First-principles data

compound & symmetry & system & method & remark & result \\
\hline
Pb3SnS4 & Amm2 & As substituting for S (next to 3 Pb and 2 Sn), 1 in 12 & LDA & - & calculated widest gap in the density of states around E$_{F}$ 0.467 eV; calculated occupied-unoccupied gap 0.000 eV \\
orthorhombic ordered Ga$_{0.375}$Al$_{0.625}$As & No. 25 & neutral Ga vacancy defect (site 2 of 2), pure-element reservoirs, 64-atom supercell & HSE06 & doubtful: it includes the strain energy of another functional's geometry & formation enthalpy 4.76 eV \\
rhombohedral Sn$_{4}$SbP$_{2}$ & No. 166 & - & HISS & - & calculated bandgap 0.00 eV \\
ordered MoS$_{0.5}$SeTe$_{0.5}$ & - & S-site Cl in a sheet, substitution level 1/6 & HSE06 & doubtful & vacuum work function 4.32 eV \\
trigonal Cd$_{12}$Zn$_{4}$S$_{4}$AsSe$_{11}$ & No. 156 & - & HSE06 & doubtful: the k-mesh, or the interpolation on it, may be too coarse & maximum site-projected spin moment 0.000 Bohr magnetons \\
monoclinic Pd$_{3}$NiSn$_{6}$ & No. 14 & neutral interstitial Sn, simulation box of 40 atoms & r²SCAN & - & largest displacement of a host atom 2.293 Å \\
(1 0 0) tetragonal Pt$_{4}$Ni$_{5}$ surface & No. 139 & 7.8-Å-thick slab & HSE06 & doubtful: the cells may be in different spin or electronic states, so their differences needn't come from the stated change & vacuum work function 4.40 eV \\
tetragonal Ag$_{2}$CuSnTe$_{4}$ & No. 121 & - & PBEsol & - & average volume per atom 29.9 Å^3/atom \\
rhombohedral Ag$_{3}$Bi$_{3}$ZrS$_{8}$ & No. 166 & neutral Ag antisite on the Bi site, simulation box of 30 atoms & HSE06 & - & calculated widest gap in the density of states around E$_{F}$ 1.013 eV; calculated occupied-unoccupied gap 0.127 eV \\
Cu2SiSe3 & Imm2 & (010) surface, 11.5 Å film & HISS & - & electron affinity χ 4.34 eV \\
(11$\bar{2}$0) rhombohedral Sc$_{4}$PtCu$_{2}$Al surface & No. 166 & 11.5-Å-thick slab & r2SCAN+SOC & doubtful: it includes the strain energy of another functional's geometry & surface energy per unit area 1.41 J m-2 \\
NbMoGe4 & C2/m & (110) surface, 9.3 Å film & HSE06 & - & D(E) averaged from about 0.2 eV below to about 0.2 eV above E$_{F}$ 0.429 states/eV per atom \\